ZnNi3B4O10 (P1) by r2SCAN+U => highest longitudinal piezoelectric charge constant 4.8 pC/N, maximum longitudinal piezoelectric stress coefficient 0.40 C/m², largest transverse piezoelectric stress coefficient e31,f of a film clamped in plane 0.69 C/m², dh 2.4 pC/N, maximum shear-mode piezoelectric charge coefficient 10.5 pC/N
K3Nd(PO4)2 (P2_1/m) by r2SCAN+rVV10 => ΔHf -2.9 eV/atom